* CaFeF5 (space group C2/c, No. 15): r2SCAN+U hole mass (normal to the bc plane) 1.2 m_e, hole mass (along b) 42 m_e
* Tl2Cu2NiF6 (space group C2/m): r2SCAN+U Curie Weiss temperature -14 K
* RhPt3Ge2 (space group Pmc21, No. 26): DFT (r2SCAN) states at the Fermi level per eV per atom of its element (Rh 4d) 0.51, states at the Fermi level per eV per atom of its element (Pt 5d) 0.17, states at the Fermi level per eV per atom of its element (Ge 4s) 0.030, states at the Fermi level per eV per atom of its element (Ge 4p) 0.14
* Sc3IrGa5 (space group P-62m, No. 189): DFT (r2SCAN) mean Bader charge (Sc) 1.54 e, mean Bader charge (Ir) -1.79 e, mean Bader charge (Ga) -0.57 e
* Cs3Y2ThS6 (space group C2/m, No. 12): r2SCAN+rVV10 plasma frequency 2.19 eV, rms Fermi velocity 4.13 ×10⁵ m/s, resistivity times mean free path 44.0 ×10⁻¹⁶ Ω m², lowest plasma frequency 1.90 eV, highest plasma frequency 2.33 eV, resistivity times mean free path along best axis 39.7 ×10⁻¹⁶ Ω m²
* Cu2NiO2 (space group C2/c, No. 15): r2SCAN+U nearest neighbours (Cu–O) 1.84 Å, nearest neighbours (Ni–O) 1.95 Å
* YGeF7 (space group P21/c, No. 14): DFT (r2SCAN) energy above hull 0.0 meV/atom, cohesive energy 5.06 eV/atom, density 4.18 g/cm³
* CsPbDyI6 (space group P312, No. 149): r2SCAN+rVV10 mean Bader basin volume (Cs) 41.5 Å³, mean Bader basin volume (Pb) 26.9 Å³, mean Bader basin volume (Dy) 17.4 Å³, mean Bader basin volume (I) 55.8 Å³
* Y6RhSb2 (space group P-62m, No. 189): r2SCAN+rVV10 states at the Fermi level per eV per atom of its element (Y 4d) 0.57, states at the Fermi level per eV per atom of its element (Rh 4d) 0.18, states at the Fermi level per eV per atom of its element (Sb 5s) 0.012, states at the Fermi level per eV per atom of its element (Sb 5p) 0.067
* ScGa2AlO6 (space group C2/c, No. 15): DFT (r2SCAN) electron mass (at 2° from [101]) 0.39 m_e, electron mass (at 25° from c) 0.41 m_e, electron mass (along b) 0.42 m_e
* DyTi2Ga4 (space group I4/mmm): DFT (r2SCAN) (remark: metallic, and in good metals electrons carry most of the heat) bulk over shear modulus 1.66, longitudinal sound speed 5.07 km/s, transverse sound speed 2.93 km/s, mean sound speed 3.25 km/s, Debye temperature 372 K, minimum lattice thermal conductivity 0.90 W/(m K)
* Ni2P3O10 (space group P21/m): r2SCAN+U shifted to the HSE06 gap refractive index at 589 nm (along b) 0.94, refractive index at 589 nm (at 26° from a) 1.36, refractive index at 589 nm (at 18° from c) 1.70
* Ta3NbRu2 (space group Cmmm, No. 65): DFT (r2SCAN) volume 16.3 Å³/atom
* BiHfNbO6 (space group P42nm, No. 102): DFT (r2SCAN) electrons per atom (filled shells, Nb 4d) 2.5, band centre from the valence band top (filled shells, Nb 4d) -4.46 eV, electrons per atom (filled shells, O 2p) 4.9, band centre from the valence band top (filled shells, O 2p) -3.15 eV
* Au2Sb3 (space group R-3m, No. 166): r2SCAN+rVV10 states at the Fermi level 0.50 per eV per atom
* NiZrSnS3 (space group Cmcm, No. 63): r2SCAN+rVV10 mean Bader charge (Ni) 0.19 e, mean Bader charge (Zr) 2.06 e, mean Bader charge (Sn) 0.95 e, mean Bader charge (S) -1.07 e
* K3LaPu2Se6 (space group C2/m, No. 12): r2SCAN+rVV10 formation energy -1.92 eV/atom
* NaInSeS (space group I212121, No. 24): r2SCAN+rVV10 volume 27.4 Å³/atom
* Ag4Au4In3 (space group Immm, No. 71): DFT (r2SCAN) electrons per atom (filled shells, In 5p) 2.3, band centre from the Fermi level (filled shells, In 5p) -3.95 eV
* K3LiCu2F9 (space group P-3m1, No. 164): DFT (r2SCAN) electron mass (in the ab plane) 13 m_e, electron mass (along c) 26 m_e
* ScHfGa4 (space group Immm, No. 71): DFT (r2SCAN) calculated band gap 0.00 eV
* Tl2AgScCl6 (space group I4/m, No. 87): r2SCAN+rVV10 electron mass (in the ab plane) 2.4 m_e, electron mass (along c) 3.6 m_e
* Zn4BeS5 (space group I-4m2, No. 119): r2SCAN + SOC valence spin splitting 0.00 meV, conduction spin splitting 0.00 meV
* Hg2AsBr (space group Pmma, No. 51): r2SCAN + SOC r2SCAN gap with the coupling 0.71 eV